Simulation summary

At the DFT-PBEsol level, the (100) surface of Cd5Se2Te3 in I-4m2 (6.7 Å film) shows a surface energy of 0.31 J/m².
According to DFT-PBE, LuCuAuIn in F-43m has a formation energy of -0.48 eV per atom.
According to RPBE, a (110) surface slab of cobalt aluminide (about 8 Å thick, with Ge for the outermost Al) has a work function of 4.69 eV.
According to SevenNet-l3i5 (machine-learned potential), InAlO3 in R32 has a formation energy of -2.20 eV per atom.
According to vdW-DF-cx, ZrSnSe4 in P2/m (remark: doubtful: it includes the strain energy of another functional's geometry) has a formation energy of -0.85 eV per atom.
At the revPBE+D3(BJ) level, a nanosheet of 4H-tin disulfide (2 layers) shows a cleavage energy of 0.59 J/m².
At the DFT-PBE level, WVO4(100) surface in Cmmm (6.6 Å film) shows a surface energy of 0.70 J/m².
According to DFT-PBEsol, zirconia in Pnma has a lattice constant a of 6.490 Å, a lattice constant b of 4.005 Å, a lattice constant c of 9.678 Å, a density of 3.253 g/cm³, a mean distance to the nearest neighbour of 1.992 Å and a shortest distance between two atoms of 1.949 Å. In experiments on ZrO2 (monoclinic, P21/c), the density is 5.83 g/cm³ (theoretical density).